Computed values

| Compound | Space group | Method | Result |
|---|---|---|---|
| Y<sub>5</sub>TiAs<sub>6</sub> | C2/m, #12 | r2SCAN | Ti–As nearest-neighbor distance 2.72 Å; Y–As nearest-neighbor distance 2.86 Å |
| ZrTi<sub>3</sub>In<sub>2</sub>N<sub>2</sub> | P3m1, #156 | r2SCAN | Ti–N nearest-neighbor distance 2.09 Å; Zr–N nearest-neighbor distance 2.28 Å; Ti–In nearest-neighbor distance 2.98 Å |
| BaCa<sub>2</sub>MgSi<sub>2</sub>O<sub>8</sub> | P-3m1, #164 | r2SCAN | Si–O nearest-neighbor distance 1.61 Å; Mg–O nearest-neighbor distance 2.04 Å; Ca–O nearest-neighbor distance 2.24 Å; Ba–O nearest-neighbor distance 2.74 Å |
| Y<sub>3</sub>Al<sub>4</sub>Ge<sub>2</sub> | P-62m, #189 | r2SCAN | shortest Al–Al bond length 2.71 Å; Al–Ge nearest-neighbor distance 2.74 Å; Y–Al nearest-neighbor distance 2.86 Å |
| NiGeTaO<sub>6</sub> | P4<sub>2</sub>nm, #102 | r2SCAN+U | Ge–O nearest-neighbor distance 1.88 Å; Ni–O nearest-neighbor distance 1.93 Å; Ta–O nearest-neighbor distance 1.94 Å |
| Mg<sub>2</sub>Ni<sub>2</sub>Ga | C2/c, #15 | r2SCAN | Ni–Ga nearest-neighbor distance 2.32 Å; Mg–Ni nearest-neighbor distance 2.70 Å |
| CaHfSb | P4/nmm | r2SCAN+rVV10 | Hf–Sb nearest-neighbor distance 3.04 Å; Ca–Sb nearest-neighbor distance 3.14 Å |
| Fe<sub>2</sub>Rh<sub>6</sub>Pd | C2/m, #12 | r2SCAN | Fe–Rh nearest-neighbor distance 2.65 Å; shortest Rh–Rh bond length 2.65 Å; Rh–Pd nearest-neighbor distance 2.68 Å |
| RbSiSe<sub>3</sub> | P-1, #2 | r2SCAN+rVV10 | Si–Se nearest-neighbor distance 2.20 Å; Rb–Se nearest-neighbor distance 3.42 Å |
| LiSbBr<sub>6</sub> | C2/m, #12 | r2SCAN+rVV10 | Sb–Br nearest-neighbor distance 2.58 Å; Li–Br nearest-neighbor distance 2.74 Å |
| KCu3Cl6 | C2/m | r2SCAN | Cu–Cl nearest-neighbor distance 2.29 Å; K–Cl nearest-neighbor distance 3.17 Å |
| Rb<sub>4</sub>BiH | Cmcm, #63 | r2SCAN+rVV10 | Rb–H nearest-neighbor distance 2.76 Å; Rb–Bi nearest-neighbor distance 3.84 Å |